DFT results

ideal, defect-free fcc Cu, pulled normal to (321) at 0 K with the lateral lattice held and no shear, in its smallest cell, which allows no slip, tension positive / DFT-r2SCAN / normal stress (at 0% strain) 0.5 GPa / normal stress (at 3% strain) 7.1 GPa / normal stress (at 6% strain) 12.0 GPa / normal stress (at 9% strain) 15.7 GPa / normal stress (at 12% strain) 18.5 GPa / normal stress (at 15% strain) 20.3 GPa